Computed values

## Zr2Ta3Re (P63/mmc)
r²SCAN results
net spin moment: 0.0 μB/atom

## Zn$_{5}$Mn$_{4}$O$_{9}$ (Cmc2$_{1}$, no. 36)
r²SCAN results
net spin moment: 0.0 μB/atom

## WO$_{3}$ (P31m, no. 157)
r²SCAN results
net spin moment: 0.0 μB/atom

## TiNi$_{4}$IrAl$_{2}$ (I4/mmm, no. 139)
r²SCAN results
net spin moment: 0.0 μB/atom

## Ti9Re7Ni2 (P-31m)
r²SCAN results
net spin moment: 0.0 μB/atom

## ZrWNi$_{6}$ (P-6m2, no. 187)
r²SCAN results
net spin moment: 0.0 μB/atom

## ZrNb2AlC2 (R-3m)
r²SCAN results
net spin moment: 0.0 μB/atom

## Zn$_{2}$Cr$_{7}$Se$_{3}$S$_{6}$ (P-31m, no. 162)
r²SCAN results
remark: the magnetic order is undecided
net spin moment: 0.0 μB/atom

## Hf2AlN MAX phase (P63/mmc)
r²SCAN results
net spin moment: 0.0 μB/atom

## InSnTe2 (P4/mmm)
r²SCAN results
net spin moment: 0.0 μB/atom

## Ti$_{2}$WB$_{2}$ (Cmmm, no. 65)
r²SCAN results
net spin moment: 0.0 μB/atom

## PbHfO4 (I41/a)
r²SCAN results
net spin moment: 0.0 μB/atom